Compound  Space group  Case  Functional  Result
triclinic Zr$_{20}$Ru$_4$Sb$_8$H  P1, #1  no spin  DFT-r2SCAN  formation energy -0.7 eV per atom
wurtzite-stannite copper cadmium germanium sulfide  Pmn2$_1$, #31  -  DFT-r2SCAN  formation energy -0.5 eV per atom
Sr2ZnAsP  Pmmn  -  r²SCAN+rVV10  density 4.46 g/cm³; energy above competing phases 15 meV/atom; cohesive energy 3.56 eV/atom
orthorhombic SiSe (silicon monoselenide)  Cmc2$_1$, #36  (010) surface plane  r²SCAN+D4  surface energy 0.1 J/m²
(100)-oriented tetragonal RbAu$_2$Bi$_4$ surface  P4$_2$/mnm, #136  -  r²SCAN+rVV10  work function 3.2 eV
Mg3CdO4  Pmn21  -  DFT-r2SCAN  magnetic moment 0.0 μB per atom
(0001)-oriented hexagonal Ti$_4$AlC$_3$ surface  P6$_3$/mmc, #194  -  DFT-PBEsol  surface energy 2.1 J/m²
orthorhombic NiZn$_6$  Cmcm, #63  -  DFT-r2SCAN  calculated band gap 0.0 eV